r2SCAN+rVV10 predicts that perovskite-type CaTiO<sub>3</sub> in which sodium replaces 4 of the calcium atoms and tantalum replaces 4 of the titanium atoms in 8 formula units (single SQS, zero stress, space group P1) (remark: not checked against measurements) has an ECN of Na of 7.7, a maximum sodium offset with respect to its site in the ideal structure of 0.25 angstrom, an average Ti–ligand bond length of 1.949 angstrom, a min. Ti bond length of 1.820 angstrom, an ECN of Ti of 5.7 and a maximum titanium offset with respect to its site in the ideal structure of 0.15 angstrom.

r2SCAN+rVV10 predicts that the band of the Hf-O stretch of OH bonded to Hf and Zn (one mode per cell) at the reacting site after the step O-H* + ZnEt2 → O-ZnEt* + C2H6 on HfO<sub>2</sub>(-111) (monoclinic, hydroxylated, terminal OH 2.3/nm², bridging OH 2.3/nm²) (supercell cross-section 1.3 nm²) (remark: such values missed their lab check in r2SCAN+rVV10; the product may have lower forms) has a harmonic frequency of 473 cm^-1.

HSE06 ΔSCF on r2SCAN+rVV10 geometries predicts that an In atom (in C2H6In; bonded to 2 C, and to 2 N of the surface) of the adsorbed product of the step N-H* + InMe3 → N-InMe2* + CH4 on (NH<sub>2</sub> + H)/Si(100)-(2×1) (one pair per dimer, all NH<sub>2</sub> on one side of the row) (surface concentration Γ = 0.85 nm⁻²) (remark: its lab check passed, but had no case like this; its calibration, in a metal, may not carry over; the product may have lower forms) has an In 3d5/2 binding energy (referenced to the vacuum level of the adsorbate-free surface, calibrated to one measured line) of 448.44 eV.

HSE06-D3(BJ)//r2SCAN+rVV10 predicts that the reaction AlCl3(g) + H* → AlCl2* + HCl(g) (exchange with a surface group; the molecule's Cl atom bonds to the surface group's H atom, and the rest of the molecule stays on the surface) at a surface N atom on hydrogen-covered AlN(000-1) (θ(H) = 3/4 of atop sites, 1.00 nm² surface cell) (remark: its k-points omit Γ, so the gap may be too wide) has a calculated thin-slab E<sub>g</sub> including surface states prior to reaction of 4.09 eV, a highest occupied level of the slab relative to the vacuum level before the reaction of -4.76 eV, an energy of the slab's lowest unoccupied state relative to the vacuum level before reaction of -0.67 eV, a calculated E<sub>LUMO</sub> − E<sub>HOMO</sub> of the thin slab after the step (surface states counted, any volatile product removed) of 4.75 eV, a post-reaction HOMO level of the slab relative to E<sub>vac</sub> (any gaseous by-product removed) of -6.31 eV and a post-reaction slab LUMO (vs. vacuum, any volatile product removed) of -1.56 eV.